tetragonal CaLaSe2 [I41/amd, tetragonal], Br substituting for Se (Br_Se), 1 in 16 / PET-OMat-S (machine-learned potential) / ΔE_sub 1.13 eV
tetragonal Mg2SnSiAs4 [I-4, tetragonal], In substituting for Mg (In_Mg) (site 2 of 2), 1 in 10 / mBEEF (remark: doubtful: it includes the strain energy of another functional's geometry) / ΔE_sub 1.80 eV
monoclinic Nb6O [C2/m, monoclinic], C substituting for O (C_O), 1 in 4 / HSE / ΔE_sub 2.97 eV
orthorhombic MoPtNi2 [Pnma, orthorhombic], Au substituting for Pt (Au_Pt), 1 in 8 / PET-OMat-S (machine-learned potential) / ΔE_sub 1.15 eV
triclinic Sn3AsTe2 [P-1, triclinic], P substituting for Te (P_Te), 1 in 12 / LDA (remark: doubtful: it includes the strain energy of another functional's geometry) / ΔE_sub 0.81 eV
fcc iron, Pt substitutional (Pt_Fe), 1 in 27 / optB88-vdW (remark: doubtful: it includes the strain energy of another functional's geometry) / ΔE_sub -0.62 eV
PdPtCo2Ge2 [P4mm], Ga substituting for Ge (next to 4 Co, 1 Pd and 4 Pt), 1 in 8 / PET-OMat-S (machine-learned potential) / ΔE_sub 0.14 eV
tetragonal CSi7 [P-4m2, tetragonal], P substituting for Si (P_Si) (site 2 of 4), 1 in 28 / PET-OMat-S (machine-learned potential) / ΔE_sub 0.51 eV
orthorhombic ZrPdSi [Pnma, orthorhombic], vanadium substituting for Zr, 1 in 8 / GGA-PBEsol / ΔE_sub 1.90 eV
trigonal Zr2TiNb3N6 [P3m1, trigonal], S substituting for N (S_N) (site 3 of 6), 1 in 24 / N12 (remark: doubtful: it includes the strain energy of another functional's geometry) / ΔE_sub 2.60 eV
Zr5Ir3 [P63/mcm], Ni substituting for Ir, 1 in 12 / BEEF-vdW (remark: doubtful: it includes the strain energy of another functional's geometry) / ΔE_sub 1.31 eV
NaBiHf2O6 [C2/m], Nb substituting for Hf, 1 in 6 / GGA-PBEsol / ΔE_sub 2.72 eV